Simulation summary

crystal, space group, case, method, remark, result
SBr, "Aea2, orthorhombic", -, rVV10, doubtful: it relaxed to a cell whose proportions differ from the given one's by over 8%, lowest zone-center optical phonon frequency (negative if imaginary) 29.01 1/cm
ScZr2N, "Cmmm, orthorhombic", -, DFT (PBEsol), -, lowest zone-center optical phonon frequency (negative if imaginary) 153.3 1/cm; electron-phonon coupling constant λ 0.376; electron MFP at 300 K 5.599 nm
YSH, "P-6m2, hexagonal", +1.6% biaxial strain in the (11-20) plane, DFT (PBEsol), -, average volume per atom 15 A^3/atom
Ag2CdGeS2Se2, Fmm2, on the lattice of Ag2CdSiS2Se2, r2SCANh, -, theoretical minimum vertical band gap 1.158 eV
Ag2NbAsO6, "P-1, triclinic", -, AM05, -, hole conductivity effective mass (directional harmonic mean) 2.526 mₑ
Na3EuBi2S6, "C2/m, monoclinic", -, HSE06 hybrid DFT, doubtful, theoretical E_gap 0.8 eV
La2C, "P-3m1, trigonal", -, LDA+SOC, -, average DOS within approximately ±0.2 eV of the Fermi level 0.772 states/eV per atom; mean magnitude of the group velocity on the Fermi surface 3.393 10⁵ m/s
HfPdSi, "Pnma, orthorhombic", -, PET-OMAD-S (machine-learned potential), without LO-TO splitting, ω_max(Γ) 359 1/cm
TlSe3Cl, "R3m, rhombohedral", -, DFT-LDA, -, formation enthalpy -0.1 eV per atom
In2Ga2AsSbP2, "Pm, monoclinic", at 1 GPa, HSE06 hybrid DFT, -, lowest zone-center optical phonon frequency (negative if imaginary) 48.38 1/cm
NbAu5, "Cmmm, orthorhombic", -, r2SCAN meta-GGA, -, average DOS within approximately ±0.2 eV of the Fermi level 0.792 states/eV per atom
ZrNiZnAl, "P-3m1, trigonal", -, HSE12s+SOC, -, average DOS within approximately ±0.2 eV of the Fermi level 0.374 states/eV per atom
Ti2Pd2Au2InAl, "P-4m2, tetragonal", -, optB88-vdW, doubtful: it includes the strain energy of another functional's geometry, formation enthalpy -0.5 eV per atom
CaCuAl, "P-6m2, hexagonal", -, DFT-LDA, -, formation enthalpy -0.2 eV per atom
MgCdSe2, "P-4m2, tetragonal", -0.75% biaxial strain in the (100) plane, DFT (PBEsol), -, theoretical minimum vertical band gap 1.313 eV
InAl4P5, "I-4m2, tetragonal", -, EV93, -, theoretical minimum vertical band gap 2.035 eV